Ga$_2$AlSb$_3$ in P3m1, P3m1 order with 33% unlike pairs / PBE / density 4.888 g/cm³ / mean distance to the nearest neighbour 2.691 Å / lattice constant a 4.386 Å / lattice constant c 21.68 Å
In in I4/mmm, +3.6% biaxial strain in the (001) plane / PBE / density 6.861 g/cm³ / mean distance to the nearest neighbour 3.335 Å / strain normal to the (001) plane -5.838 % [experiment: unstrained In (distorted ccp, I4/mmm): density = 7.31 g/cm³]